Simulation summary

Task: estimate the rSCAN result for the (10-10) surface of wurtzite GaAs (space group P63mc) (13.8 Å film).
Answer: ionization potential 5.16 eV
As measured, GaAs (F-43m) has an ionisation energy of 5.5 eV (sum of gap and electron affinity).

Q: What does r2SCAN meta-GGA give for an In substitutional on Ti in RuTiO4 (space group No. 65) (1 in 4)?
A: The N(E) within ~0.4 eV of E_F is 0.249 states/eV per atom, the spin polarization P close to the Fermi level is -79.93 %, the total magnetic moment per cell is 8.996 Bohr magnetons and the max. atomic spin moment m_s is 1.251 Bohr magnetons.

Task: estimate the r2SCAN meta-GGA result for Al8Cu2RuCo (space group No. 139).
Answer: N(E) within ~0.4 eV of E_F 0.488 states/eV per atom

Q: What does DFT (PBEsol) give for a Sn substitutional on Ti in MoTiN2 (space group No. 187) (1 in 9)?
A: The N(E) within ~0.4 eV of E_F is 0.440 states/eV per atom.